DFT results

compound & system & functional & remark & result \\
\hline
HBr on F-functionalized α-cristobalite SiO2(101) (4.9 F per nm²) & molecular adsorbate, areal density 0.61 nm⁻² & r²SCAN+rVV10 & - & deformation energy of the surface 0.01 eV; deformation energy of the adsorbate 0.00 eV; interaction energy of the deformed adsorbate and surface -0.25 eV; nonlocal dispersion term of the adsorption energy -0.12 eV; zero-point energy change on adsorption 0.02 eV; highest harmonic wavenumber of the adsorbate 2614 cm-1 \\
Ru(acac)3 adsorbed on amorphous Al2O3 with 7.2 OH per nm² & molecular adsorbate, areal density 0.45 nm⁻² & r²SCAN+rVV10 & partly dissociated, with a bond stretched by over 18%; one small patch, and a learned potential made the glass; the surface is metastable, as it has a lower form; a bond of the surface opens & deformation energy of the surface 1.43 eV; deformation energy of the adsorbate 2.28 eV; interaction energy of the deformed adsorbate and surface -5.69 eV; nonlocal dispersion term of the adsorption energy -0.71 eV \\
RuCp2 adsorbed on bare monoclinic HfO2(-111) & molecular adsorbate, areal density 0.76 nm⁻² & r²SCAN+rVV10 & - & deformation energy of the surface 0.13 eV; deformation energy of the adsorbate 0.02 eV; interaction energy of the deformed adsorbate and surface -1.09 eV; nonlocal dispersion term of the adsorption energy -0.53 eV \\